Computed values

crystal; space group; system; functional; calculated bandgap energy [eV]
monoclinic Hf₃Zr₂S₈Te₂; #8; freestanding sheet, N = 2 layers; HSE06+D3; 0.58